Simulation summary

r²SCAN+SOC gives hexagonal V2GaSi (P63/mmc) a density of states within about 0.2 eV of the Fermi energy of 0.848 states/eV per atom.
TASK predicts that rhombohedral Ba2TlNbO6 (R-3) (+1.6% uniaxial strain along [0001], other dimensions held) (remark: doubtful) has a directional harmonic mean hole mass ⟨1/m_h*⟩⁻¹ of 0.706 m₀.
BLYP gives trigonal ScTlSe2O8 (P-3m1) a conduction-band effective mass of 0.58 m₀.
GFN1-xTB (tight binding) predicts that Bi4Se7S (Cm) has a cell volume per atom of 23.2 A^3/atom.
PET-OMAD-S (machine-learned potential) gives monoclinic ScPS2 (C2/c) (remark: without LO-TO splitting) a maximum zone-center phonon frequency (no LO-TO splitting) of 382 1/cm.
r2SCAN gives Ca4GaTaO8 (Cmmm) a theoretical density of 4.989 g/cm3, an average nearest-neighbor distance ⟨d_NN⟩ of 2.035 angstrom, a unit-cell parameter a of 5.473 angstrom, a b of 12.01 angstrom, a length of lattice vector c of 5.462 angstrom and an average of the 9 shortest interatomic distances from the Ca site of 2.633 angstrom.
PBEsol gives cubic Ba2TiSnO6 (Fm-3m) (-2.25% biaxial strain in the (001) plane, other dimensions held) a frequency of the lowest Γ-point optical mode (negative values denote imaginary frequencies) of 100.4 1/cm, an ε_∞ (isotropic average) of 5.229, a directionally averaged long-wavelength refractive index of 2.287 and a signed birefringence (n_ε − n_ω) of -0.004.
r2SCAN predicts that rhombohedral CaBi2NbO6 (R3) has a unit-cell parameter a of 6.022 angstrom, a length of lattice vector c of 13.77 angstrom, a theoretical density of 7.454 g/cm3 and an average nearest-neighbor distance ⟨d_NN⟩ of 2.121 angstrom.
HSE06 predicts that tetragonal BeFe2Si (P4/mmm) (remark: doubtful: it relaxed to a cell whose proportions differ from the given one's by over 8%) has a formation energy from the elements of 0.03 eV/atom.
PET-OMat-S (machine-learned potential) predicts that Y2CrMoCSi2 (Cm) (remark: without LO-TO splitting) has a maximum zone-center phonon frequency (no LO-TO splitting) of 681 1/cm.
r2SCAN predicts that tetragonal MgSnS2 (P4/nmm) has a reflectance R at λ = 589 nm of 37.58 %, an optical constant n at 589 nm of 3.905, an optical constant n at 193 nm of 2.146 and a 193 nm extinction coefficient of 1.793.
r²SCAN+rVV10 predicts that monoclinic Li2MnSnS4 (Pc) has a cell volume per atom of 21.8 A^3/atom.
TM gives ScNiCuAl (P-3m1) (remark: doubtful: it includes the strain energy of another functional's geometry) a formation energy from the elements of -0.44 eV/atom.
TPSS predicts that monoclinic Mg3Pt2Al4 (C2/m) (remark: doubtful: it includes the strain energy of another functional's geometry) has a formation energy from the elements of -0.53 eV/atom.
HSE06 gives trigonal Ti6In2O (P-3m1) (started as P-3m1) a density of states within about 0.2 eV of the Fermi energy of 0.506 states/eV per atom.
HSE06 gives cubic VGaF3 (Pm-3m) a magnetic moment of 0.00 μB per atom.
PET-OMat-S (machine-learned potential) gives monoclinic TaTiSn2Se8 (C2/m) a frequency of the lowest Γ-point optical mode (negative values denote imaginary frequencies) of -87.93 1/cm.
LDA predicts that Zr4Cd (C2/m) has a density of states within about 0.2 eV of the Fermi energy of 1.080 states/eV per atom.
r2SCAN gives Ti4FeRh (P4/mmm) (-0.5% uniaxial strain along [110]) a mean lateral strain ε_lat of 0.162 %.
PBEsol predicts that orthorhombic Ag2PdSe2 (Cmc21) has a theoretical density of 8.285 g/cm3, an average nearest-neighbor distance ⟨d_NN⟩ of 2.560 angstrom, a unit-cell parameter a of 3.597 angstrom, a b of 9.392 angstrom, a length of lattice vector c of 11.39 angstrom and an Ag-site bond distance averaged over the first neighbor shell of 2.868 angstrom.
r2SCAN predicts that orthorhombic Ti3Ir2NiIn2Si (Amm2) has a theoretical density of 9.971 g/cm3, an average nearest-neighbor distance ⟨d_NN⟩ of 2.531 angstrom, a unit-cell parameter a of 3.034 angstrom, a b of 12.51 angstrom, a length of lattice vector c of 7.412 angstrom and an average of the 12 shortest interatomic distances from the In site of 2.908 angstrom.
WC gives Na2LaBiSe4 (P2/m) (remark: doubtful: it includes the strain energy of another functional's geometry) a formation energy from the elements of -1.28 eV/atom.
HSE12s predicts that Mo4CuGeC2 (P-6m2) has a cell volume per atom of 12.8 A^3/atom.
r2SCAN predicts that hexagonal Hf4ScGaN2 (P-6m2) (+2% uniaxial strain along [1-100], other dimensions held) has an average nearest-neighbor distance ⟨d_NN⟩ of 2.441 angstrom, a minimum distance from Hf to its nearest neighbors of 2.221 angstrom and a maximum first-shell bond length around hafnium of 2.304 angstrom.